[LAK with a full core hole on r2SCAN geometries] a-In–Ga–Zn–O with cation ratio In:Ga:Zn = 2:3:1, O atom (neighbours Ga at 1.82 Å (which has 4 O), Ga at 1.85 Å (5 O), In at 2.22 Å (6 O)), pristine, quenched model 3, 1 eV broadening, energies calibrated against the measured ZnO peak (remark: such values missed their lab check; a learned potential made the glass): onset energy of the oxygen K-edge NEXAFS spectrum at the 0.25 Mb level = 532.52 eV, absorption-weighted mean photon energy ⟨E⟩ at the O K edge from 528 to 548 eV = 538.64 eV, O K-edge XANES peak energy (peak 1 of 2) = 535.0 eV, absorption peak position E_peak at the O K edge (peak 2 of 2) = 537.0 eV
[DD-r2SCAN] C in Fd-3m, Al on C's site next to Mg on C's site, in its lowest form at each charge: min eig(Pij), elastic dipole tensor, q = -1, EF − E_VBM = 0 (positive for expansion) = 16.1 eV, P2 (principal elastic dipole components ordered P1 ≤ P2 ≤ P3, positive = expansive), q = -1, EF = E_VBM = 64.7 eV, P_max(q = -1, EF = E_VBM), largest eigenvalue of the elastic dipole tensor (positive = expansion) = 64.7 eV
[HSE] an O vacancy with added 2 H near the interface of SiO2 on the polar faces of 4H-SiC, 0.7 Å into the amorphous SiO2 from interface 2, the C face, (000-1), of 4H-SiC against SiO2 (remark: one site in one model): net spin polarization N↑ − N↓ in charge state 0 = 0.00 Bohr magnetons
[r²SCAN] MgO in Fm-3m, Al on Mg's site next to Ga on Mg's site, in its lowest form at each charge (remark: the pair may not be bound; not checked against measurements): E(2+/0) - E_VBM = 4.52 eV, linear pressure coefficient of ε(+2/0) − E_VBM = 37 meV/GPa, d(EC − ET)/dp, +2/0 level = 24 meV/GPa